Simulation summary

In<sub>5</sub>NiTi (P4/mmm, #123) | r2SCAN | mean Bader charge (Ti) 1.07 e | mean Bader charge (Ni) -0.49 e | mean Bader charge (In) -0.12 e
Pt<sub>3</sub>Y<sub>4</sub> (R-3, #148) | r2SCAN | mean Bader charge (Y) 1.67 e | mean Bader charge (Pt) -2.23 e
Al<sub>9</sub>Mg<sub>2</sub>Ca (R-3m, #166) | r2SCAN | mean Bader charge (Ca) 1.32 e | mean Bader charge (Mg) 1.53 e | mean Bader charge (Al) -0.49 e
Zn<sub>2</sub>Ir<sub>2</sub>LaB (P4/mmm, #123) | r2SCAN | mean Bader charge (La) 1.58 e | mean Bader charge (Ir) -0.75 e | mean Bader charge (Zn) 0.01 e | mean Bader charge (B) -0.11 e
TlCdCl<sub>3</sub> (thallium cadmium chloride) (Pnma, #62) | r2SCAN+rVV10 | mean Bader charge (Tl) 0.76 e | mean Bader charge (Cd) 1.21 e | mean Bader charge (Cl) -0.66 e
Sr<sub>3</sub>As<sub>14</sub> (P2<sub>1</sub>/c, #14) | r2SCAN+rVV10 | mean Bader charge (Sr) 1.50 e | mean Bader charge (As) -0.32 e
In<sub>6</sub>Pd<sub>5</sub>Ca<sub>3</sub> (Pmmn, #59) | r2SCAN | mean Bader charge (Ca) 1.40 e | mean Bader charge (Pd) -0.99 e | mean Bader charge (In) 0.12 e
Au<sub>2</sub>SbTe (R-3m, #166) | r2SCAN | mean Bader charge (Au) -0.39 e | mean Bader charge (Sb) 0.64 e | mean Bader charge (Te) 0.14 e
Ir<sub>4</sub>Ca<sub>3</sub>Ge<sub>4</sub> (Immm, #71) | r2SCAN | mean Bader charge (Ca) 1.44 e | mean Bader charge (Ir) -1.09 e | mean Bader charge (Ge) 0.01 e
NiLa<sub>4</sub>B<sub>14</sub> (P4/mnc, #128) | r2SCAN | mean Bader charge (La) 1.58 e | mean Bader charge (Ni) 0.01 e | mean Bader charge (B) -0.45 e
PtZr<sub>4</sub> (I4/m, #87) | r2SCAN | mean Bader charge (Zr) 0.53 e | mean Bader charge (Pt) -2.12 e
W<sub>2</sub>V<sub>5</sub>Nb<sub>2</sub> (P-1, #2) | r2SCAN | mean Bader charge (Nb) -0.01 e | mean Bader charge (V) 0.32 e | mean Bader charge (W) -0.80 e
GaSr<sub>2</sub>Ge<sub>3</sub> (Cm, #8) | r2SCAN | mean Bader charge (Sr) 1.35 e | mean Bader charge (Ga) -0.38 e | mean Bader charge (Ge) -0.77 e
Zn<sub>8</sub>Zr (I4/mmm, #139) | r2SCAN | mean Bader charge (Zr) 1.29 e | mean Bader charge (Zn) -0.16 e
Nb<sub>2</sub>Cs<sub>5</sub>S<sub>4</sub>Cl<sub>9</sub> (Immm, #71) | r2SCAN+rVV10 | mean Bader charge (Cs) 0.86 e | mean Bader charge (Nb) 1.91 e | mean Bader charge (S) -0.39 e | mean Bader charge (Cl) -0.73 e
HfCu<sub>2</sub>Rb<sub>2</sub>Se<sub>4</sub> (C2/m, #12) | r2SCAN+rVV10 | mean Bader charge (Rb) 0.78 e | mean Bader charge (Cu) 0.36 e | mean Bader charge (Hf) 2.10 e | mean Bader charge (Se) -1.09 e
Ni2PtAl (I-4m2) | r2SCAN | mean Bader charge (Ni) -0.15 e | mean Bader charge (Pt) -1.79 e | mean Bader charge (Al) 2.09 e
CsReBr6 (C2/c) | r2SCAN+rVV10 | mean Bader charge (Cs) 0.85 e | mean Bader charge (Re) 1.57 e | mean Bader charge (Br) -0.40 e
Zr5Au4In (P4/mmm) | r2SCAN | mean Bader charge (Zr) 1.32 e | mean Bader charge (Au) -1.43 e | mean Bader charge (In) -0.89 e
FeRb<sub>3</sub>S<sub>3</sub> (P2<sub>1</sub>/c, #14) | r2SCAN+rVV10 | mean Bader charge (Rb) 0.80 e | mean Bader charge (Fe) 1.17 e | mean Bader charge (S) -1.19 e
MoTi<sub>8</sub>Si<sub>2</sub> (C2/m, #12) | r2SCAN | mean Bader charge (Ti) 0.83 e | mean Bader charge (Mo) -2.18 e | mean Bader charge (Si) -2.23 e
InAgMg (P-6m2, #187) | r2SCAN | mean Bader charge (Mg) 1.55 e | mean Bader charge (Ag) -0.89 e | mean Bader charge (In) -0.67 e
K2CuTaSe4 (Fddd) | r2SCAN+rVV10 | mean Bader charge (K) 0.84 e | mean Bader charge (Cu) 0.33 e | mean Bader charge (Ta) 1.74 e | mean Bader charge (Se) -0.94 e
Nb<sub>4</sub>IrCo<sub>2</sub>Se<sub>12</sub> (C2/m, #12) | r2SCAN+rVV10 | mean Bader charge (Co) 0.25 e | mean Bader charge (Ir) -0.03 e | mean Bader charge (Nb) 1.59 e | mean Bader charge (Se) -0.57 e
Ga<sub>3</sub>PdLa<sub>2</sub> (Fmmm, #69) | r2SCAN | mean Bader charge (La) 1.51 e | mean Bader charge (Pd) -1.09 e | mean Bader charge (Ga) -0.64 e
SrBa<sub>5</sub>S<sub>6</sub> (C2/m, #12) | r2SCAN+rVV10 | mean Bader charge (Ba) 1.46 e | mean Bader charge (Sr) 1.54 e | mean Bader charge (S) -1.47 e
KAl(SO<sub>4</sub>)<sub>2</sub> (potassium aluminum sulfate) (C2/m, #12) | r2SCAN | mean Bader charge (K) 0.91 e | mean Bader charge (Al) 2.63 e | mean Bader charge (S) 4.14 e | mean Bader charge (O) -1.48 e
AgAu5Sn6 (C2/m) | r2SCAN | mean Bader charge (Ag) -0.17 e | mean Bader charge (Au) -0.75 e | mean Bader charge (Sn) 0.66 e
Mg6Ag5Bi (Immm) | r2SCAN | mean Bader charge (Mg) 1.55 e | mean Bader charge (Ag) -1.56 e | mean Bader charge (Bi) -1.49 e
C₁₃H₁₂AgN₃S₂ (P1̄) | r2SCAN+rVV10 | mean Bader charge (Ag) 0.52 e | mean Bader charge (C) 0.18 e | mean Bader charge (N) -1.33 e | mean Bader charge (H) 0.09 e | mean Bader charge (S) 0.05 e
Pd<sub>3</sub>CaSr<sub>2</sub>As<sub>4</sub> (P-4m2, #115) | r2SCAN | mean Bader charge (Sr) 1.44 e | mean Bader charge (Ca) 1.35 e | mean Bader charge (Pd) -0.48 e | mean Bader charge (As) -0.70 e
Mn<sub>3</sub>NaBr<sub>8</sub> (C2/m, #12) | r2SCAN+U+rVV10 | mean Bader charge (Na) 0.86 e | mean Bader charge (Mn) 1.38 e | mean Bader charge (Br) -0.62 e